Computed values

Q: What does DFT-LDA give for an atomically thin sheet of Zr₂Sn₃S₃Se₇ (No. 8) (2 layers thick)?
A: The density of electronic states g(E) within roughly 0.2 eV on either side of the Fermi level is 0.187 states/eV per atom.

Task: estimate the r²SCAN+rVV10 result for a neutral S vacancy (site 1 of 2) in Ge8S3Se5 (P1) (32-atom cell).
Answer: average outward movement of the atoms coordinating the defect site -0.342 angstrom and maximum host-atom displacement Δr_max 0.454 angstrom